Simulation summary

[DFT-PBEsol] Li3Ba2NbN4(001) surface [C2/c], 9.6-Å-thick slab: VBM depth below vacuum = 3.13 eV
[r2SCAN+D4] MgAu2Bi(110) surface [P4/mmm], 9.7-Å-thick slab: workfunction = 4.08 eV
[MACE-MPA-0 (machine-learned potential)] 4Hb-TaS2 [P63/mmc], Ca substituting for Ta (site 1 of 2), 1 in 12 (remark: doubtful: it includes the strain energy of another functional's geometry): substitutional energy = 0.49 eV
[DFT-HSE06] CaMgGe(100) surface [Pnma], 7.4-Å-thick slab: calculated band-gap energy = 0.23 eV
[DFT-r2SCAN] Nb6Mo5Rh [Immm], (001) surface, 13.5 Å film: electronic DOS in a window of about ±0.2 eV centered on the Fermi energy = 0.752 states/eV per atom
[DFT-HSE06] TiNbO4(110) surface [I41md], 4.7-Å-thick slab: workfunction = 4.08 eV
[DFT-r2SCAN] Ba2Bi [I4/mmm]: volume = 45.3 Å^3/atom
[optB86b-vdW] InGaPSb [P3m1], Si substituting for P, 1 in 9 (remark: doubtful: it includes the strain energy of another functional's geometry): substitutional energy = 1.12 eV
[DFT-r2SCAN] LaYAsSb(11-20) surface [R3m], 4.3-Å-thick slab: average nearest-neighbor distance = 2.827 Å, distance between the top and bottom atomic planes of the slab = 2.688 Å, closest atom–atom distance = 2.731 Å
[DFT-HSE06] TaRu3Co2Al4(010) surface [Amm2], 6.3-Å-thick slab: calculated band-gap energy = 0.00 eV
[DFT-HSE06] Sc2TeS [P63/mmc] (remark: doubtful: it includes the strain energy of another functional's geometry): formation energy per atom = -1.73 eV/atom
[mBEEF] BaYNO(100) surface [Pca21], 7.1-Å-thick slab (remark: doubtful: it includes the strain energy of another functional's geometry): surface energy γ = 0.80 J m-2